Q: What does MACE-MPA-0 (machine-learned potential) give for Fe3Ni (Cmmm)?
A: The polycrystalline shear modulus in the Voigt-Reuss-Hill approximation is 69.13 GPa, the VRH-averaged elastic modulus E is 185.4 GPa, the total-energy difference E − E_R-3m is -22.92 meV/atom, the isotropic Poisson ratio (VRH) is 0.341, the longitudinal wave speed c_L in a polycrystal is 5.995 km/s and the v_t (polycrystal) is 2.948 km/s.

Task: estimate the GFN1-xTB (tight binding) result for RePd12 (Im-3).
Answer: polycrystalline shear modulus in the Voigt-Reuss-Hill approximation 37.48 GPa, VRH-averaged elastic modulus E 102.7 GPa, single-crystal elastic constant C11 180.9 GPa, single-crystal elastic constant C12 108.0 GPa, single-crystal elastic constant C44 38.19 GPa and isotropic Poisson ratio (VRH) 0.371

Q: What does r2SCAN give for MgAu2SiS2Se2 (C2)?
A: The polycrystalline shear modulus in the Voigt-Reuss-Hill approximation is 11.77 GPa, the VRH-averaged elastic modulus E is 30.67 GPa, the isotropic Poisson ratio (VRH) is 0.303, the longitudinal wave speed c_L in a polycrystal is 2.663 km/s and the v_t (polycrystal) is 1.415 km/s.

Task: estimate the PET-OMat-S (machine-learned potential) result for SrAg2Ga3 (P6/mmm).
Answer: polycrystalline shear modulus in the Voigt-Reuss-Hill approximation 24.35 GPa, VRH-averaged elastic modulus E 63.99 GPa, single-crystal elastic constant C11 80.42 GPa, single-crystal elastic constant C12 43.40 GPa, single-crystal elastic constant C13 38.11 GPa and single-crystal elastic constant C33 122.2 GPa